DFT results

[vdW-DF-cx] C15 Laves phase BaPd2 [Fd-3m], Ag substituting for Pd, 1 in 16 (remark: doubtful): density of states within about 0.4 eV of the Fermi level = 0.328 states/eV per atom
[DFT (r2SCAN)] HfTi2CN2 [I4/mmm, No. 139], Pb_{Ti} defect, sublattice concentration 1/10: density of states within about 0.4 eV of the Fermi level = 0.349 states/eV per atom
[DFT (LDA)] VMoS2Se2 [P3m1, No. 156], P_{Se} defect (next to 3 Mo), sublattice concentration 1/8: density of states within about 0.4 eV of the Fermi level = 0.465 states/eV per atom, spin polarisation near the Fermi level = -13.32 %, net spin moment of the cell = 2.761 μB, largest spin moment on one atom = 0.788 μB
[PBE+D3(BJ)] 3R-NbS2 [R3m], Cl substituting for S (site 1 of 2), 7.14% Cl (remark: doubtful): density of states within about 0.4 eV of the Fermi level = 0.627 states/eV per atom
[DFT (PBEsol)] Al5Ag2 [R-3m, No. 166]: density of states within about 0.4 eV of the Fermi level = 0.329 states/eV per atom
[LAK] ordered Sn0.375Ge0.625 [Pm, No. 6]: density of states within about 0.4 eV of the Fermi level = 0.036 states/eV per atom
[DFT (LDA)] TiZrNO [R3m, No. 160], V_{Zr}[0] defect, simulation box of 28 atoms: density of states within about 0.4 eV of the Fermi level = 0.381 states/eV per atom
[DFT (PBE)] Al2Mo3Ta3C4 [P3m1, No. 156], Nb_{Mo} defect (site 3 of 3), doped with 11.1% niobium: density of states within about 0.4 eV of the Fermi level = 0.425 states/eV per atom